{"compound": "β-Si3N4", "system": "Re at the Si position (Re_Si), total magnetic moment 1 μB for q = -4 and 2 μB for q = -5, metastable configuration at q = -4", "method": "DFT-r2SCAN", "remark": "one charge is never the lowest (negative U); a lower electronic state was found; an unsure charge correction; this method missed its lab check", "(5−/4−) level relative to the valence band maximum [eV]": 3.85, "(5−/4−) level's depth below the conduction band minimum [eV]": 1.14}
{"compound": "S-site CH substitutional in a freestanding trigonal-prismatic (2H) MoS2 monolayer", "method": "dielectric-dependent range-separated hybrid r2SCAN", "remark": "depends on the cell's size; a charge is only barely stable; such values missed their lab check", "(0/+) level relative to the valence band maximum [eV]": 0.09, "(0/+) level's depth below the conduction band minimum [eV]": 2.66, "absolute (+1/0) transition level (vacuum level = 0) [eV]": -6.57}
{"compound": "Hf-site Mn in free-standing 1T-HfS2 single layer", "method": "dielectric-dependent range-separated hybrid r2SCAN", "remark": "such values missed their lab check", "(−/0) level relative to the valence band maximum [eV]": 1.52, "(−/0) level's depth below the conduction band minimum [eV]": 1.54, "absolute (0/-1) transition level (vacuum level = 0) [eV]": -5.98, "(2−/−) level relative to the valence band maximum [eV]": 2.18, "(2−/−) level's depth below the conduction band minimum [eV]": 0.88, "absolute (-1/-2) transition level (vacuum level = 0) [eV]": -5.32}
{"compound": "alpha-Al2O3", "space_group": "R-3c, no. 167", "system": "Rh interstitial (Rh_i), total magnetic moment 1 μB for q = +2 and 2 μB for q = +1", "method": "DFT-HSE06", "(+/2+) level relative to the valence band maximum [eV]": 3.95, "(+/2+) level's depth below the conduction band minimum [eV]": 4.17}
{"compound": "monoclinic ZrO2", "space_group": "P21/c", "system": "interstitial Ag", "method": "DFT-HSE06", "remark": "a lower state may be missing; less sure for a partly filled d or f shell; the host's gap may be too narrow; this method missed its lab check", "(2+/3+) level relative to the valence band maximum [eV]": 1.29, "(2+/3+) level's depth below the conduction band minimum [eV]": 3.97, "(+/2+) level relative to the valence band maximum [eV]": 1.60, "(+/2+) level's depth below the conduction band minimum [eV]": 3.67, "(−/+) level relative to the valence band maximum [eV]": 4.64, "(−/+) level's depth below the conduction band minimum [eV]": 0.62}
{"compound": "Si2ON2", "space_group": "Cmc21", "system": "interstitial W", "method": "r2SCAN with HSE06 band edges", "remark": "a lower state may be missing; spin-orbit coupling matters here, and is left out; less sure for a partly filled d or f shell; the host's gap may be too narrow", "(−/0) level relative to the valence band maximum [eV]": 4.23, "(−/0) level's depth below the conduction band minimum [eV]": 2.39, "(2−/−) level relative to the valence band maximum [eV]": 5.37, "(2−/−) level's depth below the conduction band minimum [eV]": 1.24}
{"compound": "zinc-blende ZnSe", "space_group": "F-43m", "system": "Al on Zn's site", "method": "DD-RSH-CAM + a hydrogenic model with r2SCAN's band mass", "remark": "this method missed its lab check", "(0/+) level relative to the valence band maximum [eV]": 3.06, "(0/+) level's depth below the conduction band minimum [eV]": 0.02, "observed": "ZnSe (F-43m): defect level below the conduction band = 26.3 meV (for Al, donor)"}
{"compound": "o-HfO2", "space_group": "Pca2_1, no. 29", "system": "native O interstitial adjacent to a native O interstitial (O_i–O_i), lowest formation energy configuration for each q", "method": "DD-r2SCAN", "remark": "not checked against measurements", "(0/2+) level relative to the valence band maximum [eV]": 1.33, "pressure coefficient of the (+2/0) charge transition level with respect to the valence band edge [meV/GPa]": -14, "pressure coefficient of the (+2/0) transition level relative to the conduction band, as depth below the CBM [meV/GPa]": 25}
{"compound": "wurtzite AlN", "space_group": "P6_3mc, no. 186", "system": "Cl at the N position (Cl_N), lowest formation energy configuration for each q", "method": "DFT-r2SCAN", "remark": "not checked against measurements", "(+/2+) level relative to the valence band maximum [eV]": 4.04, "pressure coefficient of the (+2/+1) charge transition level with respect to the valence band edge [meV/GPa]": 13, "pressure coefficient of the (+2/+1) transition level relative to the conduction band, as depth below the CBM [meV/GPa]": 30}
{"compound": "rutile SnO2", "space_group": "P42/mnm", "system": "Mn on Sn's site", "method": "DFT-HSE06", "remark": "less sure for a partly filled d or f shell; the carriers may be the host's own; a charge may not be stable; the host's gap may be too narrow; this method missed its lab check", "(0/+) level relative to the valence band maximum [eV]": 0.31, "(0/+) level's depth below the conduction band minimum [eV]": 2.55}
{"compound": "intralayer interstitial Mo_i in free-standing Janus 2H MoSSe monolayer", "method": "r2SCAN+rVV10 + SOC", "remark": "the same atoms are lower as another defect; such values missed their lab check", "(−/0) level relative to the valence band maximum [eV]": 1.70, "(−/0) level's depth below the conduction band minimum [eV]": -0.10, "absolute (0/-1) transition level (vacuum level = 0) [eV]": -4.12, "(2−/−) level relative to the valence band maximum [eV]": 2.10, "(2−/−) level's depth below the conduction band minimum [eV]": -0.50, "absolute (-1/-2) transition level (vacuum level = 0) [eV]": -3.72}
{"compound": "V atom occupying the Zr lattice site in an unsupported 1T-ZrSe2 monolayer", "method": "dielectric-dependent range-separated hybrid r2SCAN", "remark": "such values missed their lab check", "(2−/−) level relative to the valence band maximum [eV]": 1.48, "(2−/−) level's depth below the conduction band minimum [eV]": 0.34, "absolute (-1/-2) transition level (vacuum level = 0) [eV]": -5.02}
{"compound": "zinc-blende AlP", "space_group": "F-43m", "system": "interstitial O", "method": "DD-RSH-CAM", "remark": "a lower state may be missing; this method missed its lab check", "(2−/0) level relative to the valence band maximum [eV]": 1.89, "(2−/0) level's depth below the conduction band minimum [eV]": 0.60}
{"compound": "interstitial Mg atom in Si-rich hydrogenated amorphous silicon nitride (a-SiN:H) containing 13 at.% H", "system": "lowest-energy site per supercell, averaged over supercells", "method": "DFT-r2SCAN", "remark": "not checked against measurements; the glass is a bond-switching model", "(0/2+) level relative to the valence band maximum [eV]": 0.80}
{"compound": "S-site I in free-standing 1T-SnS2 single layer", "method": "dielectric-dependent range-separated hybrid r2SCAN", "remark": "depends on the cell's size; such values missed their lab check", "(−/0) level relative to the valence band maximum [eV]": 3.13, "(−/0) level's depth below the conduction band minimum [eV]": 0.46, "absolute (0/-1) transition level (vacuum level = 0) [eV]": -4.90}
{"compound": "zinc-blende Ge0.5Si0.5", "space_group": "F-43m, no. 216", "system": "Al at the Si position (Al_Si)", "method": "DD-RSH-CAM", "remark": "may be too deep; this method missed its lab check", "(−/0) level relative to the valence band maximum [eV]": 0.19, "(−/0) level's depth below the conduction band minimum [eV]": 0.82}